{"formula": "Cs2Na3LiF6", "sg": "C2", "xc": "HSE06+BSE", "binding energy of the lowest direct exciton [eV]": 1.595, "energy of the lowest bright exciton [eV]": 6.528, "refractive index at 589 nm with excitons": 1.564}
{"formula": "scheelite-type calcium tungstate", "case": "at 12 GPa", "xc": "HSE06+BSE", "binding energy of the lowest direct exciton [eV]": 1.234, "energy of the lowest bright exciton [eV]": 4.742, "refractive index at 589 nm with excitons": 2.107, "expt.": "CaWO4 (I41/a) at ambient pressure: refractive index = 1.94 (at 420 nm)"}
{"formula": "scheelite-type scandium vanadate", "sg": "I41/a", "case": "+0.75% biaxial strain in the (001) plane", "xc": "G0W0+BSE", "binding energy of the lowest direct exciton [eV]": 0.786, "energy of the lowest bright exciton [eV]": 3.544, "refractive index at 589 nm with excitons": 2.410}
{"formula": "KLiF2", "sg": "C2/m", "xc": "HSE06+BSE", "binding energy of the lowest direct exciton [eV]": 1.927, "energy of the lowest bright exciton [eV]": 6.290, "refractive index at 589 nm with excitons": 1.459}
{"formula": "Sr2P2O7", "sg": "C2/m", "xc": "HSE06+BSE", "binding energy of the lowest direct exciton [eV]": 0.990, "energy of the lowest bright exciton [eV]": 6.006, "refractive index at 589 nm with excitons": 1.709}
{"formula": "AlBN2", "sg": "Cm", "case": "at 3 GPa", "xc": "HSE06+BSE", "binding energy of the lowest direct exciton [eV]": 0.399, "energy of the lowest bright exciton [eV]": 4.439, "refractive index at 589 nm with excitons": 2.324}
{"formula": "SrC2 (strontium carbide)", "sg": "C2/m", "case": "on the lattice of CaC2", "xc": "G0W0+BSE", "binding energy of the lowest direct exciton [eV]": 0.581, "refractive index at 589 nm with excitons": 2.053}
{"formula": "Cs2RbAsF6", "sg": "Fm-3m", "case": "-0.8% uniaxial strain along [110]", "xc": "HSE06+BSE", "binding energy of the lowest direct exciton [eV]": 1.437, "energy of the lowest bright exciton [eV]": 4.380, "refractive index at 589 nm with excitons": 1.667}
{"formula": "SrMgO4", "sg": "C2", "xc": "HSE06+BSE", "binding energy of the lowest direct exciton [eV]": 2.915, "energy of the lowest bright exciton [eV]": 4.555}
{"formula": "Cs2RbKF4", "sg": "P2/m", "xc": "HSE06+BSE", "binding energy of the lowest direct exciton [eV]": 1.277, "energy of the lowest bright exciton [eV]": 6.250, "refractive index at 589 nm with excitons": 1.585}
{"formula": "BaGeAs2O8", "sg": "C2/m", "case": "+0.5% biaxial strain in the (001) plane", "xc": "HSE06+BSE", "binding energy of the lowest direct exciton [eV]": 0.733, "energy of the lowest bright exciton [eV]": 4.450, "refractive index at 589 nm with excitons": 1.846}
{"formula": "Rb2LiAsF6", "sg": "Fm-3m", "xc": "G0W0+BSE", "binding energy of the lowest direct exciton [eV]": 1.794, "energy of the lowest bright exciton [eV]": 5.891, "refractive index at 589 nm with excitons": 1.608}
{"formula": "CaBO3", "sg": "P1", "xc": "HSE06+BSE", "binding energy of the lowest direct exciton [eV]": 3.411, "refractive index at 589 nm with excitons": 1.787}
{"formula": "AlNbO4", "sg": "Pnc2", "case": "+1.6% uniaxial strain along [100]", "xc": "HSE06+BSE", "binding energy of the lowest direct exciton [eV]": 0.876, "energy of the lowest bright exciton [eV]": 4.074, "refractive index at 589 nm with excitons": 2.292}
{"formula": "Sr3BAsO3", "sg": "P63/mmc", "xc": "HSE06+BSE", "binding energy of the lowest direct exciton [eV]": 0.565, "energy of the lowest bright exciton [eV]": 2.519}
{"formula": "AlSbO4 (aluminum antimonate)", "sg": "Cmcm", "case": "on the lattice of AlAsO4", "xc": "G0W0+BSE", "binding energy of the lowest direct exciton [eV]": 0.510, "refractive index at 589 nm with excitons": 1.903}